DFT results

CsKIrF6 [P312] / r²SCAN / mean Bader charge on cesium atoms: 0.95 e / mean Bader charge on potassium atoms: 0.91 e / mean Bader charge on iridium atoms: 2.16 e / mean Bader charge on fluorine atoms: -0.67 e